Calculated properties

| Compound | Space group | System | Functional | Remark | Result |
|---|---|---|---|---|---|
| Nb5B6 | Cmmm | -0.5% biaxial strain in the (001) plane | r2SCAN | - | electronic density of states near the Fermi level (within about 0.4 eV) 0.270 states/eV per atom; strain energy 1.037 meV per atom; mean in-plane normal stress in the tension-positive convention -2.999 GPa |
| Li3VSe4 | Imm2 | - | BEEF-vdW | - | electronic density of states near the Fermi level (within about 0.4 eV) 0.207 states/eV per atom; near-EF spin polarization -11.39 %; highest spin moment of any atom 0.609 μB |
| Y4CuO7 | C2/m | - | PBEsol | - | electronic density of states near the Fermi level (within about 0.4 eV) 0.065 states/eV per atom; G_VRH 56.60 GPa; Hill-averaged Young's modulus 149.9 GPa; νH 0.324; isotropic aggregate VP 6.118 km s⁻¹; aggregate shear-wave velocity VS 3.119 km s⁻¹ |
| In2Al2SeS3 | Cm | Cm order with 40% unlike pairs | LDA | - | electronic density of states near the Fermi level (within about 0.4 eV) 0.085 states/eV per atom |
| Pd3InSn2 | P6/mmm | P6/mmm order with 30% unlike pairs | r2SCAN-L | - | electronic density of states near the Fermi level (within about 0.4 eV) 0.461 states/eV per atom |
| AlMo | R-3m | - | PBEsol+SOC | - | electronic density of states near the Fermi level (within about 0.4 eV) 0.674 states/eV per atom; energy relative to the C2/m phase 135.7 meV per atom |
| Li9Mg2CdO3 | P-3m1 | - | HSE06 | - | electronic density of states near the Fermi level (within about 0.4 eV) 0.346 states/eV per atom |
| triuranium octoxide | Cmmm | +2.25% biaxial strain in the (010) plane, other dimensions held | PBEsol+SOC | doubtful | electronic density of states near the Fermi level (within about 0.4 eV) 0.960 states/eV per atom; highest spin moment of any atom 0.474 μB; largest orbital moment magnitude on any atom 0.737 μB |
| In3TiSn2O6 | C2/m | C2/m order with 67% unlike pairs | BEEF-vdW | - | electronic density of states near the Fermi level (within about 0.4 eV) 0.218 states/eV per atom; highest spin moment of any atom 0.733 μB |
| As4Al2NSb5 | Pm | on the lattice of In4Al2NSb5 | PBEsol | - | electronic density of states near the Fermi level (within about 0.4 eV) 0.364 states/eV per atom |
| VPt4SSe9 | P3m1 | - | MS1 | - | electronic density of states near the Fermi level (within about 0.4 eV) 0.224 states/eV per atom; near-EF spin polarization 43.92 %; highest spin moment of any atom 1.672 μB |
| Sc8ZrN6 | R-3 | - | PBEsol | - | electronic density of states near the Fermi level (within about 0.4 eV) 0.362 states/eV per atom; G_VRH 78.97 GPa; Hill-averaged Young's modulus 197.9 GPa; elastic tensor component C11 314.7 GPa; elastic tensor component C12 77.25 GPa; elastic tensor component C13 50.37 GPa |
| BaCrV2O8 | P-3m1 | on the lattice of BaMoV2O8 | MS2 | - | electronic density of states near the Fermi level (within about 0.4 eV) 0.235 states/eV per atom; near-EF spin polarization 98.29 %; highest spin moment of any atom 1.932 μB |
| Nb2WMoSe8 | Pmm2 | +0.75% uniaxial strain along [100] | optB88-vdW | - | electronic density of states near the Fermi level (within about 0.4 eV) 0.437 states/eV per atom; strain energy 0.522 meV per atom; uniaxial tensile stress (negative in compression) 0.966 GPa |
| Y5Ti3N8 | R-3m | +0.8% uniaxial strain along [1-100] | HISS | - | electronic density of states near the Fermi level (within about 0.4 eV) 0.215 states/eV per atom; strain energy 0.917 meV per atom; uniaxial tensile stress (negative in compression) 2.989 GPa |
| TaNb2Mo2W6 | Cm | - | TASK | - | electronic density of states near the Fermi level (within about 0.4 eV) 0.399 states/eV per atom |
| Cr5B3 | I4/mcm | -1.5% biaxial strain in the (001) plane | r2SCAN | - | electronic density of states near the Fermi level (within about 0.4 eV) 0.740 states/eV per atom; strain energy 8.365 meV per atom; mean in-plane normal stress in the tension-positive convention -9.943 GPa |
| silver indium sulfide | Pmn2_1 | - | optPBE-vdW | - | electronic density of states near the Fermi level (within about 0.4 eV) 0.077 states/eV per atom |
| HfMn3Ga8 | P3m1 | at 1.5 GPa | TM | - | electronic density of states near the Fermi level (within about 0.4 eV) 0.459 states/eV per atom; near-EF spin polarization -6.90 %; highest spin moment of any atom 3.625 μB |
| MnPtCuAl | F-43m | spins parallel | r2SCAN | - | electronic density of states near the Fermi level (within about 0.4 eV) 0.384 states/eV per atom; near-EF spin polarization -15.22 %; highest spin moment of any atom 3.916 μB |
| GaAl5N5Sb | P3m1 | +0.75% biaxial strain in the (0001) plane | r2SCAN+rVV10 | - | electronic density of states near the Fermi level (within about 0.4 eV) 0.091 states/eV per atom; strain energy 1.611 meV per atom; mean in-plane normal stress in the tension-positive convention 2.822 GPa |
| AgInS | Ima2 | on the lattice of AgAuS | PBEsol+D3(BJ) | - | electronic density of states near the Fermi level (within about 0.4 eV) 0.339 states/eV per atom |
| ErTi3N4 | P63/mmc | - | PBEsol | - | electronic density of states near the Fermi level (within about 0.4 eV) 0.933 states/eV per atom; near-EF spin polarization -63.16 %; highest spin moment of any atom 2.536 μB |
| Sr3CoBi2O9 | P-3m1 | - | HSE06 | - | electronic density of states near the Fermi level (within about 0.4 eV) 0.182 states/eV per atom; near-EF spin polarization -52.74 %; highest spin moment of any atom 2.656 μB |
| Mn5Fe2Ni7 | P4/mmm | - | HSE06 | - | electronic density of states near the Fermi level (within about 0.4 eV) 0.211 states/eV per atom; near-EF spin polarization 13.39 %; highest spin moment of any atom 4.110 μB |
| PtAlO4 | Cmmm | - | PBEsol | - | electronic density of states near the Fermi level (within about 0.4 eV) 0.393 states/eV per atom; ΔE vs. I41md order 14.35 meV per atom |
| Pt5NiP | P4/mmm | - | SOGGA11 | - | electronic density of states near the Fermi level (within about 0.4 eV) 1.055 states/eV per atom; highest spin moment of any atom 0.892 μB |
| InPd4BiSb2 | P1 | - | r2SCAN | - | electronic density of states near the Fermi level (within about 0.4 eV) 0.418 states/eV per atom; ΔE vs. Imm2 order -8.078 meV per atom |
| SnPtS2Te2 | Imm2 | +1% uniaxial strain along [010] | PBEsol | - | electronic density of states near the Fermi level (within about 0.4 eV) 0.291 states/eV per atom; strain energy 0.288 meV per atom; uniaxial tensile stress (negative in compression) 0.386 GPa |
| Nb2Ni | Cmmm | Amm2 order | PBEsol | - | electronic density of states near the Fermi level (within about 0.4 eV) 1.088 states/eV per atom; ΔE vs. Fmmm order 90.24 meV per atom |
| V5Rh6Ni | Immm | -2% uniaxial strain along [100] | HSE06 | - | electronic density of states near the Fermi level (within about 0.4 eV) 0.560 states/eV per atom; strain energy 3.160 meV per atom; uniaxial tensile stress (negative in compression) -3.502 GPa |
| Nb4MoGe3 | I4/mcm | - | r2SCAN+SOC | - | electronic density of states near the Fermi level (within about 0.4 eV) 0.554 states/eV per atom |